tetragonal FeCoIr2 (space group I-4m2, no. 119) / r2SCAN meta-GGA / unscreened Drude plasma frequency ħω_p 4.68 eV / lowest of the three principal unscreened plasma energies 4.18 eV / solar absorptance αs (opaque) 32 % / daylight transmission at 10 nm thickness 9 % / spectral width of the indefinite-permittivity range 0.00 eV / average interband dielectric loss factor ε″ over the 800–2500 nm band 62